First-principles data

O vacancy holding two H in amorphous In-Ga-Zn oxide (In:Ga:Zn = 1:4:1), Fermi level at the conduction band minimum, against ½O2 and ½H2
functional: DFT-HSE06
remark: a learned potential made the glass; not checked against measurements
std. dev. of formation energy over sites, q = +2: 0.49 eV
std. dev. of formation energy over sites, q = 0: 0.34 eV